Computed values

Ag₂MgBa [R-3m, #166] by BEEF-vdW → density of states within about 0.2 eV of the Fermi level 0.547 states/eV per atom, mean Fermi velocity 5.938 10⁵ m/s
Ni4Zn3Al [I4/mmm] by GGA-PBEsol → lowest optical phonon at the zone centre (negative if imaginary) 161.6 cm⁻¹
VCuCdO₄ [Cm, #8] by PET-OMat-S (machine-learned potential) → shear modulus (Hill average) 29.69 GPa, Young's modulus (Hill average) 81.96 GPa, Poisson's ratio (Hill average) 0.380, longitudinal speed of sound in a polycrystal 5.207 km/s, transverse speed of sound in a polycrystal 2.290 km/s, elastic Debye temperature 334.4 K
CaIrGaMg [R3m] by GGA-PBEsol → bulk modulus 56 GPa